DFT results

At the GGA-PBEsol level, Be-substituted ZnO in the rocksalt structure (Be cation-site fraction 4.17%) (stress-free, one quasi-random Zn46Be2O48 cell) (remark: not checked against measurements) shows a lattice constant a of 4.260 Å.

At the GGA-PBEsol level, Ruddlesden-Popper Sr3Ti2O7 with 2 K for Sr and 2 Ta for Ti in 2 formula units (lowest arrangement found, stress-free, space group C2, the ideal Ruddlesden-Popper cell's axes a ≤ b) (remark: not checked against measurements) shows a lattice constant a of 3.910 Å, a lattice constant b of 3.911 Å, a lattice constant c of 20.954 Å, a volume per formula unit of 160.21 Å³ and a mean bond angle at the anions that join octahedra of 166.4 degrees.